DFT (PBEsol) gives the (311) surface plane of C₂N₃Sc₈ [C2/m] an electron work function of 2.78 eV.